With AM05, we obtain for ordered CuIn₀.₅Ga₀.₅SeO (Fmm2) a density of states within about 0.2 eV of the Fermi energy of 0.266 states/eV per atom.
With PBEsol, we obtain for GaAl₂BSb₄ (R3m) a density of states within about 0.2 eV of the Fermi energy of 0.037 states/eV per atom, a GH of 32.51 GPa, an E_Hill of 82.45 GPa, an elastic stiffness c11 of 102.1 GPa, an elastic stiffness c12 of 36.40 GPa and an elastic stiffness c13 of 32.52 GPa.
Calculations on YIr₂GeP (I4mm) with HSE06 yield a density of states within about 0.2 eV of the Fermi energy of 0.271 states/eV per atom.
Calculations on LaZnAl (Imm2) (biaxially strained by +1% in the (001) plane) with HSE06 yield a density of states within about 0.2 eV of the Fermi energy of 0.330 states/eV per atom, an elastic strain energy of 1.655 meV/atom and a half-trace of the in-plane stress tensor (compression negative) of 1.182 GPa.
Calculations on InNi₂Sn (P4/mmm) with r2SCAN+rVV10 yield a density of states within about 0.2 eV of the Fermi energy of 0.313 states/eV per atom and a mean carrier speed at the Fermi energy of 7.791 10⁵ m/s.
Calculations on Mg2Cu3P (R-3m) with r2SCAN yield a density of states within about 0.2 eV of the Fermi energy of 0.244 states/eV per atom.
Calculations on RuRhPt₂Al₄ (P4mm) with SOGGA11 yield a density of states within about 0.2 eV of the Fermi energy of 0.286 states/eV per atom.
Calculations on YCu₂Al₃ (P6/mmm) (under +4.5% shear between [0001] and [11-20]) with r2SCAN yield a density of states within about 0.2 eV of the Fermi energy of 0.241 states/eV per atom, an elastic strain energy of 9.024 meV/atom and a σ_shear of 3.892 GPa.
Calculations on MgSi (Cmcm) with LDA yield a density of states within about 0.2 eV of the Fermi energy of 0.334 states/eV per atom and a mean carrier speed at the Fermi energy of 7.861 10⁵ m/s.
Calculations on VRuSi (I4mm) with optB88-vdW yield a density of states within about 0.2 eV of the Fermi energy of 0.647 states/eV per atom and a mean carrier speed at the Fermi energy of 3.348 10⁵ m/s.
Calculations on Fe4Al3 (I4/mmm) (+4.5% uniaxial strain along [001], other dimensions held) with v2-sregTM yield a density of states within about 0.2 eV of the Fermi energy of 0.496 states/eV per atom, a spin polarization near EF of -8.38 % and a highest spin moment of any atom of 2.438 Bohr magnetons.
With optB86b-vdW, we obtain for Ga₃B₂P₃Sb₂ (R3m) a density of states within about 0.2 eV of the Fermi energy of 0.116 states/eV per atom.
With r2SCAN, we obtain for CuO (P42/mmc) (+1.2% uniaxial strain along [001]) a density of states within about 0.2 eV of the Fermi energy of 0.549 states/eV per atom, a mean carrier speed at the Fermi energy of 3.020 10⁵ m/s, an isotropically averaged Drude plasma energy of 3.652 eV, an ab-plane unscreened plasma frequency of 3.028 eV, an intraband plasma energy for polarisation parallel to the c axis of 4.657 eV and a direction-averaged ρλ of 12.07 10⁻¹⁶ Ω m².
Calculations on Ni2In3 (P-3m1) with LDA yield a density of states within about 0.2 eV of the Fermi energy of 0.339 states/eV per atom.
Calculations on TaCoNiCu (Pmmm) (at the lattice parameters of TaRuNiCu) with r2SCAN yield a density of states within about 0.2 eV of the Fermi energy of 1.249 states/eV per atom, a mean carrier speed at the Fermi energy of 1.907 10⁵ m/s and a highest spin moment of any atom of 0.000 Bohr magnetons.
Calculations on CaAu₂GeS₄ (I222) (at the lattice parameters of CaAg₂GeS₄) with PBEsol yield a density of states within about 0.2 eV of the Fermi energy of 0.047 states/eV per atom.
Calculations on TiTa₂Mo₃ (Cmm2) with r2SCAN yield a density of states within about 0.2 eV of the Fermi energy of 0.992 states/eV per atom, an isotropically averaged Drude plasma energy of 5.964 eV and a direction-averaged ρλ of 7.446 10⁻¹⁶ Ω m².
Calculations on AgNbSe₃ (Cmcm) with HSEsol yield a density of states within about 0.2 eV of the Fermi energy of 0.033 states/eV per atom.
Calculations on HfVGa (Imma) with BLYP yield a density of states within about 0.2 eV of the Fermi energy of 0.940 states/eV per atom.
With PBEsol, we obtain for Nb4Ni (Fmmm) (at 12 GPa) a density of states within about 0.2 eV of the Fermi energy of 0.897 states/eV per atom.
With r2SCAN+rVV10, we obtain for TiMo2NbC2 (Pm) a density of states within about 0.2 eV of the Fermi energy of 0.405 states/eV per atom.
With HSE06, we obtain for LaNb₂Ru₃ (P4/mmm) (+2.4% biaxial (100) strain at constant perpendicular cell length) a density of states within about 0.2 eV of the Fermi energy of 0.543 states/eV per atom, an elastic strain energy of 25.82 meV/atom and a half-trace of the in-plane stress tensor (compression negative) of 9.047 GPa.
With r2SCAN, we obtain for CuSc₂O (R3m) (biaxially strained by +3% in the (0001) plane) a density of states within about 0.2 eV of the Fermi energy of 0.645 states/eV per atom, a mean carrier speed at the Fermi energy of 2.392 10⁵ m/s, an elastic strain energy of 15.59 meV/atom and a half-trace of the in-plane stress tensor (compression negative) of 5.414 GPa.
With r2SCAN, we obtain for AlB2-type hafnium diboride (P6/mmm) (biaxially strained by +1.5% in the (10-10) plane) a density of states within about 0.2 eV of the Fermi energy of 0.092 states/eV per atom, an elastic strain energy of 8.481 meV/atom and a half-trace of the in-plane stress tensor (compression negative) of 8.922 GPa.